DFT results

According to TPSS, CdCo3O4 (space group Pm-3m) (remark: not the ground state) has a magnetic moment per atom of 1.1 μ_B/atom. At the RPBE level, MnGeO3 (space group R3c) (-1.2% biaxial strain in the (0001) plane) shows a magnetic moment per atom of 0.0 μ_B/atom. At the PBEsol level, Mn (space group Fmmm) shows a magnetic moment per atom of 0.0 μ_B/atom. At the PBE level, Ni₂Ga₃Ge (space group Fd3̄m, No. 227) shows a magnetic moment per atom of 0.0 μ_B/atom. At the PBEsol level, ZnCdNi₄O₈ (space group F4̄3m, No. 216) shows a magnetic moment per atom of 0.3 μ_B/atom. As measured, LaCoO3 (phase not stated) has a saturation moment per atom of 0.14 μB (epitaxial film under tensile strain). According to r²SCAN, lanthanum cobaltite (space group Imma, No. 74) ((010) in-plane biaxial strain of -4.5%, no out-of-plane cell relaxation) has a magnetic moment per atom of 0.0 μ_B/atom. According to PBE, RuIr₂NbO₈ (space group Cmm2, No. 35) has a magnetic moment per atom of 0.0 μ_B/atom. According to r²SCAN, HMnO2 (space group Cmcm) (on the lattice of HCoO2) has a magnetic moment per atom of 1.0 μ_B/atom. According to PBE, Fe3CoPt4Ni4 (space group Pmm2) (+1% uniaxial strain along [100]) has a magnetic moment per atom of 1.3 μ_B/atom. According to WC, BaSrFeBiO₆ (space group F4̄3m, No. 216) has a magnetic moment per atom of 0.3 μ_B/atom. According to PBE0, CdMnS₂ (space group Cm, No. 8) (under uniaxial strain of +2.4% in the [100] direction) has a magnetic moment per atom of 0.0 μ_B/atom. At the WC level, La₂CoCuSb₄ (space group P4̄m2, No. 115) (+0.75% isotropic strain within the (001) plane) (remark: doubtful) shows a magnetic moment per atom of 0.1 μ_B/atom. At the r²SCAN level, Mn₂Co₄HgGe (space group R3̄m, No. 166) shows a magnetic moment per atom of 1.4 μ_B/atom. According to WC, alpha-manganese telluride (+0.8% isotropic strain within the (0001) plane) has a magnetic moment per atom of 0.0 μ_B/atom. At the PBEsol level, SrLiMnAs2 (space group I-4m2) shows a magnetic moment per atom of 0.8 μ_B/atom. At the r²SCAN level, EuBi3 (space group P4/mmm) (on the lattice of EuSn3) shows a magnetic moment per atom of 0.0 μ_B/atom.